Simulation summary

Compound & Space group & Theory & Remark & Lattice contribution to the thermal conductivity along a at room temperature (Boltzmann transport, r2SCAN functional) [W m-1 K-1] & κ_lat,b (300 K, BTE, r2SCAN) [W m-1 K-1] & c-axis κ_lat at room temperature from first-principles Boltzmann transport (r²SCAN) [W m-1 K-1] & κL (avg., isotopically pure, 300 K, r2SCAN-BTE) [W m-1 K-1] & Maximum directional lattice thermal conductivity at room temperature from the Boltzmann transport equation with r2SCAN [W m-1 K-1] \\
\hline
La3B2N3 & P2/m & r2SCAN meta-GGA & without scattering by electrons; metallic, and in good metals electrons carry most of the heat; the lattice part leaves out scattering by electrons, so may be too high & 4.73 & 5.44 & 4.56 & 4.89 & 5.44 \\